## α-cristobalite SiO2(101) slab terminated by 4.9 single Si–OH groups per nm² of surface, etch step (*O)SiF3 + ClF3(g) → *OClF2 + SiF4(g) (ClF3 breaking the last Si-O back bond; once the site has reacted with 2 HF), 1.63 nm² cell
HSE06-D3(BJ)//r²SCAN+rVV10 with a ωB97M-V cluster correction results
remark: not checked against measurements
adsorption energy ΔE_ads of the unreacted species (more negative = more strongly bound): -0.37 eV
energy of reaction for infinitely separated reactants and products: 0.04 eV
reaction energy from separated reactants to adsorbed products: -0.22 eV